First-principles data

formula	symmetry	system	method	remark	result
(110) Sc3Al2N5 surface	I4/mmm	film 6.5 angstroms in thickness	DFT (PBEsol)	-	mean nearest-neighbour (NN) spacing 2.061 Å; geometric slab thickness excluding atomic radii 4.400 Å; min. internuclear distance 1.947 Å
(110) NbRu2Al surface	Fm-3m	film 8.7 angstroms in thickness	DFT (PBEsol)	-	mean nearest-neighbour (NN) spacing 2.578 Å; geometric slab thickness excluding atomic radii 6.702 Å; min. internuclear distance 2.519 Å
cobalt disilicide (CoSi2)	-	thin film exposing the (110) face, ~10 Å thick, outermost Co replaced by W	DFT (PBEsol)	-	mean nearest-neighbour (NN) spacing 2.304 Å; separation of the outermost nuclei along the surface normal 7.899 Å; distance from a substituted site to the nearest host atom in the film 2.380 Å
Hf2Sn2Se5S3	-	two-dimensional crystal	DFT (PBEsol)	-	mean nearest-neighbour (NN) spacing 2.592 Å; separation of the outermost nuclei along the surface normal 3.252 Å; lattice parameter along the a axis 7.359 Å; lattice parameter b 7.486 Å; average nearest-neighbor distance around Se (CN = 3) 2.688 Å; average nearest-neighbor distance around S (CN = 3) 2.570 Å
(11-20) HfZrVN3 surface	P3m1	film 7.9 angstroms in thickness	DFT (PBE)	doubtful	mean nearest-neighbour (NN) spacing 2.060 Å; geometric slab thickness excluding atomic radii 6.330 Å; min. internuclear distance 1.904 Å
Ga6Te3Se2S	-	two-dimensional crystal	DFT (PBE)	-	mean nearest-neighbour (NN) spacing 2.520 Å; separation of the outermost nuclei along the surface normal 4.963 Å; lattice parameter along the a axis 6.845 Å; average nearest-neighbor distance around Se (CN = 3) 2.558 Å; average nearest-neighbor distance around S (CN = 3) 2.435 Å
vacancy-ordered double perovskite caesium hexachloroplumbate(IV)	Fm-3m	(110)-oriented surface, film 7.6 angstroms in thickness	DFT (PBE)	-	mean nearest-neighbour (NN) spacing 2.797 Å; geometric slab thickness excluding atomic radii 7.191 Å; min. internuclear distance 2.539 Å
TaSnS4	P2/m	two-dimensional crystal, 2-layer-thick film	PBE+D3(BJ)	-	mean nearest-neighbour (NN) spacing 2.484 Å; separation of the outermost nuclei along the surface normal 8.589 Å; mean interlayer distance 5.674 Å
Pb4SnSe5	R-3m	(11-20) surface, 4.3 Å film	DFT (PBEsol)	-	mean nearest-neighbour (NN) spacing 2.790 Å; geometric slab thickness excluding atomic radii 2.017 Å; min. internuclear distance 2.724 Å
vanadium hemicarbide (V2C)	P-3m1	(10-10)-oriented surface, film 9.9 angstroms in thickness	DFT (PBEsol)	-	mean nearest-neighbour (NN) spacing 1.980 Å; geometric slab thickness excluding atomic radii 8.533 Å; min. internuclear distance 1.938 Å
(100) tetragonal strontium titanium trioxide surface	I4/mcm	film 8.2 angstroms in thickness	DFT (PBEsol)	doubtful: the cells may differ in a second way, such as a distortion that only some of them made, so their differences needn't come from the stated change	mean nearest-neighbour (NN) spacing 1.992 Å
B82-Zr2Al	P63/mmc	(11-20) surface, 7.3 Å film	DFT (PBEsol)	-	mean nearest-neighbour (NN) spacing 2.832 Å; geometric slab thickness excluding atomic radii 4.950 Å; min. internuclear distance 2.782 Å